Computed values

## ReAlGe(101) surface (space group I4mm)
r2SCAN meta-GGA results
remark: may be polar
surface energy per unit area: 2.4 J/m^2

## Fe₃Pt₁₃ (space group Amm2)
r2SCAN meta-GGA results
γ (most stable face and termination): 1.40 J/m^2
work function of the most stable termination of the lowest-energy surface: 5.55 eV
Pt fraction of the lowest-energy surface in top view: 100 %

## CuV₂O₆ (copper metavanadate) (space group P1̄)
r2SCAN+U results
density: 3.96 g/cm³
ΔE vs. competing phases: -3 meV atom⁻¹

## CsCuZrSe₃ (space group Cmcm)
an optimally tuned hybrid (PBE-based) results
tuned short-range Fock exchange fraction α: 31.6 %
WF spread Ω for the orbital used to tune the hybrid: 2.78 Å²

## Li₃VO₄ (lithium orthovanadate) (space group Pmn2₁), neutral O-site vacancy, O-rich
r2SCAN+U results
formation enthalpy: 5.7 eV

## K14Zn3As6O (space group R-3), (0001) surface, another cut
r2SCAN+rVV10 results
surface energy per unit area: 0.4 J/m^2

## WFeSi (space group F4̄3m)
HSE06 hybrid DFT results
calculated band gap Eg: 0.6 eV

## Sr3Mg4ON4 (space group R-3m), site: Sr2
r2SCAN+U ΔSCF, scaled to measurement results
Ce³⁺ 4f→5d_1 excitation energy: 1.95 eV

## Na₅InO₄ (space group Pmmn)
r2SCANh results
magnetization M: 0.0 μB/atom

## MgNi₂O₃(O₂) (space group Cmcm), (041) slab
r2SCAN meta-GGA results
surface energy per unit area: 0.5 J/m^2

## Ti₄CN₃ (space group Pm3̄m)
r2SCAN meta-GGA results
magnetization M: 0.0 μB/atom

## rhombohedral vanadium sesquioxide(112̄0) surface
r2SCAN+rVV10 results
workfunction: 4.3 eV
expt.: V2O3 (R-3c): work function = 4.9 eV (photoemission spectroscopy)